Simulation summary

[GW (G0W0@PBE)] trigonal beryllium zinc sulfide BeZnS2 in P3m1, ε_[0001] = +1%, uniaxial: calculated electronic band gap = 4.32 eV
[DFT (r2SCAN)] orthorhombic titanium tantalum germanide TiTaGe2 in Pmmm: volume = 16.2 A^3/atom
[DFT (PBEsol)] tetragonal ordered Mg0.5Cd0.5S in P-4m2, +1% (001) biaxial strain: out-of-plane strain ε⊥ for the (001) orientation = -1.540 %
[DFT (PBEsol)] alpha-NiS in P63/mmc: elastic stiffness c33 = 246.1 GPa, elastic stiffness c44 = 10.95 GPa, direction-averaged Drude plasma frequency = 4.690 eV, ωp (basal plane) = 4.013 eV, unscreened plasma frequency along c = 5.811 eV, orientationally averaged ρλ figure of merit = 10.26 10⁻¹⁶ Ω m²
[DFT (PBEsol)] W2Ta in P-3m1 (remark: without LO-TO splitting): maximum zone-center phonon frequency (no LO-TO splitting) = 193 cm^-1
[PET-OMAD-S (machine-learned potential)] hcp Lu: min. optical phonon freq. at Γ (imag. as negative) = 65.48 cm^-1
[PET-OMat-S (machine-learned potential)] ZnGeN2 in R-3m, +2.4% biaxial strain in the (0001) plane: E_strain = 16.17 meV/atom, average in-plane stress (σxx + σyy)/2 (tensile > 0) = 10.45 GPa
[DFT (PBEsol)] cubic lithium oxide Li2O in Fm-3m, -1.2% (111) biaxial strain: length of lattice vector a = 4.559 Å, volumetric mass density = 2.095 g/cm3, nearest-neighbor distance averaged over all atoms = 1.966 Å, shortest O–neighbor distance in the first coordination shell = 1.966 Å, maximum first-shell O–neighbour separation r_max = 1.997 Å, out-of-plane strain ε⊥ for the (111) orientation = 0.658 % [expt.: unstrained Li2O (CaF2 type, Fm-3m): density = 2.013 g/cm³; unstrained Li2O (antifluorite, Fm-3m): a = 4.628 Å]
[DFT-LDA] zinc-blende ZnS in F-43m, +0.8% (001) biaxial strain: me* = 0.16 m0 [expt.: unstrained ZnS (zincblende, F-43m): electron mass = 0.34 m_e (average mass at zone centre)]
[DFT (r2SCAN)] rhombohedral indium aluminum oxide InAlO3 in R3m, +2.4% (0001) biaxial strain: me* = 0.28 m0
[PET-OMAD-S (machine-learned potential)] β-HgS: GH = 13.82 GPa, Hill-averaged Young's modulus = 38.43 GPa, elastic stiffness c11 = 67.40 GPa, elastic stiffness c12 = 53.93 GPa, elastic stiffness c44 = 22.27 GPa, νH = 0.390 [expt.: C11 = 81.3 GPa (cubic), C12 = 62.2 GPa (β, 300 K), C44 = 26.4 GPa (β, 300 K)]
[rev-vdW-DF2] RbCaAs in P4/nmm: E_form = -0.87 eV per atom
[optB88-vdW] trigonal calcium beryllium phosphide CaBe2P2 in P-3m1: calculated electronic band gap = 0.86 eV
[PET-OMAD-S (machine-learned potential)] InI in Cmcm, at 1 GPa: incompressibility = 25 GPa
[PET-OMat-S (machine-learned potential)] AgMo3 in P4/mmm: elastic stiffness c44 = 92.74 GPa, νH = 0.346, longitudinal wave velocity of the polycrystalline aggregate = 4.831 km/s, polycrystalline transverse sound velocity = 2.343 km/s, θD from elastic constants = 308.1 K
[PET-OMAD-S (machine-learned potential)] ZrPtSi in F-43m: longitudinal wave velocity of the polycrystalline aggregate = 4.998 km/s, polycrystalline transverse sound velocity = 2.511 km/s, θD from elastic constants = 316.0 K